DFT results

Q: What does DFT-r2SCAN give for SrBi$_{2}$HfS$_{6}$ [R3, No. 146]?
A: The volumetric mass density is 5.505 g/cc, the mean nearest-neighbour (NN) spacing is 2.633 Å, the lattice constant a is 7.013 Å, the length of lattice vector c is 18.62 Å and the mean shortest distance from S to any other atom is 2.560 Å.

Q: What does DFT-HSE06 give for a (11$\bar{2}$0) slab of ScAgGa [P6$_{3}$/mmc, No. 194] (6.7 Å thick film)?
A: The electronic DOS in a window of about ±0.2 eV centered on the Fermi energy is 0.616 states/eV per atom.

Q: What does DFT-r2SCAN give for the neutral copper vacancy (next to 3 Cu, 8 Ni and 1 Ta) in TaNi$_{6}$Cu$_{5}$ [P2/m, No. 10] (24-atom cell, μ$_{i}$ = μ$_{i}$(pure element))?
A: The ΔE$_{f}$ is 1.75 eV.

Task: estimate the DFT-PBEsol result for antimony replacing arsenic in SrRh$_{6}$GeAs$_{3}$ [P$\bar{6}$m2, No. 187] (site fraction 1/9).
Answer: energy of substitution 0.49 eV

Task: estimate the DFT-r2SCAN result for Ge substituting for Si (site 2 of 3) in CoSi4 [P3121] (1 in 24).
Answer: energy of substitution 0.25 eV

Task: estimate the DFT-HSE06 result for a (110) slab of MgRhCuSn [F$\bar{4}$3m, No. 216] (6.7 Å thick film).
Answer: theoretical electronic band gap 0.00 eV

Q: What does r2SCAN+SOC give for tantalum replacing titanium in HfTiMoSi$_{6}$ [P2, No. 3] (site fraction 1/4) (remark: doubtful: it includes the strain energy of another functional's geometry)?
A: The energy of substitution is 0.22 eV.

Q: What does MVS give for a (100) slab of Cr$_{3}$Al$_{4}$ [I4/mmm, No. 139] (6.0 Å thick film) (remark: doubtful: the cells may be in different spin or electronic states, so their differences needn't come from the stated change)?
A: The net magnetic moment μ is 0.53 μ_B/atom.

Task: estimate the vdW-DF2 result for rhodium replacing copper in Cu$_{2}$Al$_{3}$ [P$\bar{3}$m1, No. 164] (site fraction 1/18) (remark: doubtful: it includes the strain energy of another functional's geometry).
Answer: energy of substitution -2.49 eV

Task: estimate the TM result for the neutral aluminum vacancy (13-fold site) in Ti$_{6}$Ru$_{7}$Al$_{16}$ [Fm$\bar{3}$m, No. 225] (29-atom host supercell).
Answer: electronic DOS in a window of about ±0.4 eV centered on the Fermi energy 0.609 states/eV per atom

Q: What does DFT-HSE06 give for Cr substituting for Si in MgCu2SiS4 [Pmn21] (1 in 4)?
A: The theoretical energy gap between occupied and unoccupied states is 1.285 eV, the total spin magnetic moment of the cell is 2 μ_B and the maximum local spin moment is 2.502 μ_B.

Task: estimate the DFT-HSE06 result for a (110) slab of CoCu$_{2}$Al$_{2}$ [I4mm, No. 107] (6.3 Å thick film).
Answer: net magnetic moment μ 0.35 μ_B/atom

Q: What does optPBE-vdW give for Fe substituting for Se in beta-GaSe [P63/mmc] (1 in 16) (remark: doubtful: the moment doesn't fit the electron count, so bands are partly filled on this k-mesh)?
A: The total spin magnetic moment of the cell is 2.227 μ_B and the maximum local spin moment is 2.537 μ_B.

Q: What does r2SCAN+rVV10 give for LaPdGa2Si [C2]?
A: The electronic DOS in a window of about ±0.4 eV centered on the Fermi energy is 0.259 states/eV per atom.

Q: What does PBEsol+DMFT give for TiFeO4 [I-4m2]?
A: The maximum long-time d-shell magnetic moment in the paramagnetic phase is 3.686 μ_B and the largest equal-time local magnetic moment of any d shell is 3.861 μ_B.

Q: What does DFT-HSE06 give for TaVO$_{5}$ [Pmc2$_{1}$, No. 26]?
A: The theoretical width of the largest electronic gap close to E$_{F}$ is 2.926 eV and the theoretical energy gap between occupied and unoccupied states is 2.926 eV.

Q: What does BLYP give for L12 VCo$_{3}$?
A: The electronic DOS in a window of about ±0.4 eV centered on the Fermi energy is 0.988 states/eV per atom.

Q: What does DFT-PBEsol give for Mg$_{2}$Cd$_{4}$S$_{4}$TeSe [Cm, No. 8]?
A: The CBM effective mass is 0.12 m₀.

Task: estimate the LAK result for Nb$_{2}$CN [Imm2, No. 44].
Answer: theoretical electronic band gap 0.00 eV

Q: What does rVV10 give for LiOsCl$_{6}$ [C2/m, No. 12]?
A: The maximum local spin moment is 1.630 μ_B.

Q: What does DFT-PBEsol give for Fe4Pt5Ni4 [I4/m]?
A: The heat of formation is -0.12 eV per atom.

Task: estimate the rMS-RPBEl result for a (010) slab of NbPdSi [Pnma, No. 62] (7.5 Å thick film).
Answer: work function φ 4.19 eV

Q: What does TASK give for L12 PtNi3 [Pm-3m]?
A: The electronic DOS in a window of about ±0.4 eV centered on the Fermi energy is 1.191 states/eV per atom, the spin polarization near the Fermi level is -77.05 % and the maximum local spin moment is 0.871 μ_B.

Task: estimate the DFT-PBEsol result for the neutral selenium vacancy (site 1 of 4) in NaCr$_{5}$Se$_{8}$ [C2/m, No. 12] (28-atom cell, μ$_{i}$ = μ$_{i}$(pure element)) (remark: doubtful: it relaxed to a cell whose proportions differ from the given one's by over 8%).
Answer: ΔE$_{f}$ 2.65 eV